Simulation summary

crystal  system  method  remark  result
an In vacancy near the interface of amorphous Al2O3 on amorphous In3GaZn2O8  2.3 Å into the amorphous In3GaZn2O8 from interface 1  TASK  one site in one model; the glass itself may hold the carrier; includes a wider rearrangement of the stack; the same calculation in HSE06 missed its lab check  E<sub>t</sub> − E<sub>v</sub> (0/-1), a-In<sub>3</sub>GaZn<sub>2</sub>O<sub>8</sub> 0.50 eV; E<sub>t</sub> − E<sub>v</sub> (-1/-3), a-In<sub>3</sub>GaZn<sub>2</sub>O<sub>8</sub> 0.87 eV
O_i in a-In-Ga-Zn-O (In:Ga:Zn = 1:3:2)  at a site where it rests at charge 0 as a peroxide ion, with O bonded to Ga at 1.87 Å, Zn at 2.07 Å, and O bonded to In at 2.19 Å, In at 2.25 Å  HSE06 hybrid DFT  a learned potential made the glass; not checked against measurements, and a related check on crystals missed; the RPA puts such levels lower in energy; one site in one model  trap depth E<sub>c</sub> − E<sub>t</sub> (0/2-) 1.27 eV
clean Si(001)-(2×1) surface, ε<sub>xx</sub> = ε<sub>yy</sub> = −1.5%  reaction N (adatom) + Si (top layer) → N (top layer) + Si (adatom) (incorporation of an adatom), 2.29 nm² cell  RPBE//r2SCAN+rVV10  not checked against measurements  ΔE<sub>inc</sub> (negative if favourable) -0.61 eV
BH-covered Ni(111)  0.85 nm² cell  r2SCAN+rVV10//rev-vdW-DF2  not checked against measurements  average formation energy per adsorbate at a coverage of 18.9 nm⁻², relative to gas-phase BH<sub>3</sub> and H<sub>2</sub> -1.40 eV; average formation energy per adsorbate at a coverage of 21.2 nm⁻², relative to gas-phase BH<sub>3</sub> and H<sub>2</sub> -1.28 eV